First-principles data

crystal	space group	method	result
KAuCl4 (potassium tetrachloroaurate)	#14	r2SCAN+rVV10	electric field gradient (EFG) Vzz at potassium nuclei -0.79 ×10²¹ V/m²; ηQ(K) 0.31; magnitude of the K quadrupole coupling constant 1.14 MHz
La2Pt4P3	#119	r²SCAN	electric field gradient (EFG) Vzz at lanthanum nuclei 3.81 ×10²¹ V/m²; ηQ(La) 0.52; magnitude of the La quadrupole coupling constant 19.0 MHz; max. NQR freq. (La) 3.96 MHz
BaAg2GeTeSe3	P1	r2SCAN+rVV10	electric field gradient (EFG) Vzz at barium nuclei -2.84 ×10²¹ V/m²; ηQ(Ba) 0.54; magnitude of the Ba quadrupole coupling constant 16.2 MHz; max. NQR freq. (Ba) 8.48 MHz; electric field gradient (EFG) Vzz at germanium nuclei 1.31 ×10²¹ V/m²; ηQ(Ge) 0.77
K3Cu2Cl9	P-3m1	r²SCAN	electric field gradient (EFG) Vzz at copper nuclei 0.24 ×10²¹ V/m²; ηQ(Cu) 0.00; magnitude of the Cu quadrupole coupling constant 1.29 MHz; max. NQR freq. (Cu) 0.647 MHz